First-principles data

## N at the O site near the Al₀.₂₅Ga₀.₇₅N(0001) interface with Al₂O₃ on top, 1.7 Å into amorphous Al₂O₃ from interface 2 (N face, (0001̄), of Al₀.₂₅Ga₀.₇₅N), site bonded to 3 Al
hybrid DFT (HSE06) results
remark: one site in one model
net spin polarization N↑ − N↓ in charge state 0: 1 μ_B
nearest-neighbour distance of the N atom (N–Al), q = 0: 1.907 Å
intrinsic atomic orbital charge, N atom, q = 0: -0.74 e
largest atomic Hirshfeld spin population, on N, charge state 0: 0.76 μ_B

## initially bare 4H-SiC(11-20), after adsorbing 3.7 HF per nm², 1.07 nm² cell
r²SCAN+rVV10 results
remark: this method missed its lab check on level shifts
E_VBM − E_vac for the upper half of the slab: -6.21 eV
vacuum-referenced CBM projected on the upper half of the slab: -4.14 eV

## Ge vacancy near the GeO₂/Ge(001) interface, Δz = 3.5 Å into Ge from interface 1, site with coordination 4 (all Ge)
DFT (r2SCAN) results
remark: one site in one model; one charge is only metastable; a nearby site is lower; a lower state of another sort isn't counted; not converged with the cell's size; the same calculation in HSE06 missed its lab check
+1/0 CTL with respect to the VBM of Ge: -0.49 eV
0/-1 CTL with respect to the VBM of Ge: -0.25 eV

## Th diffusion in bulk Ir
r²SCAN+rVV10 results
remark: the same calculation in r2SCAN missed its lab check
energy of substitutional Th above the most favourable Th configuration there: 0.00 eV
relative energy of the substitutional Th–vacancy pair on Ir sites, referenced to the most stable Th state there: 0.62 eV

## cubic MgO (Fm3̄m), N–B defect pair (N_O–B_Mg), charge -1, spin 1/2, about Cs symmetry, nucleus: O with 1 B at 1.50 Å and 5 Mg at 2.10 to 2.35 Å, 1.5 Å from the atom with the most spin
DD-PBE0 on HSE06 geometries results
remark: this charge is never the stable one
¹⁷O isotropic hyperfine coupling constant: -92.6 MHz
axial component of the ¹⁷O hyperfine tensor, (A∥ − A_iso)/2: -8.02 MHz
CQ(¹⁷O): -3.89 MHz
net unpaired spin inside the atomic Voronoi polyhedron: 0.055 electrons

## V_O near the SiO₂/Al₀.₂₅Ga₀.₇₅N interface on the polar faces of Al₀.₂₅Ga₀.₇₅N, 2.7 Å into amorphous SiO₂ from interface 2 (N face, (0001̄), of Al₀.₂₅Ga₀.₇₅N), site bonded to 2 Si
HISS results
remark: one site in one model; a metastable level in HSE06; not converged with the cell's size; the same calculation in HSE06 missed its lab check
defect transition level (+1/0) above EV of Al₀.₂₅Ga₀.₇₅N: 3.09 eV

## Mg-substituted cubic BN (F-43m) ([Mg] = 5.3×10²¹ cm⁻³, 6.25% of B sites), neutral dopants arranged periodically, fixed undoped r2SCAN cell, without spin-orbit interaction
LAK on r²SCAN geometries results
remark: the same calculation in HSE06 missed its lab check
calculated bandgap shift of the undoped host with the same number of holes and a uniform compensating background: 0.107 eV
hole effective mass from the plasma frequency (undoped host in jellium, same p): 0.758 m₀
unscreened plasmon energy of the undoped host at matched hole density in a homogeneous neutralizing background: 3.11 eV

## Si-Si bond cleavage in Si(OH)₃-SiH₂SiH₃ (a cluster model of silicon) by F⁻ in aqueous solution, 3 additional explicit H₂O, etchant at 1 mol L⁻¹, associative reaction path
LC-ωPBE-D3(BJ)/SMD//B3LYP-D4 results
remark: this method missed its lab check; the change with temperature is unreliable
log₁₀(k_TST/s⁻¹) per bond (80 °C, [etchant] = 1 M): 2.2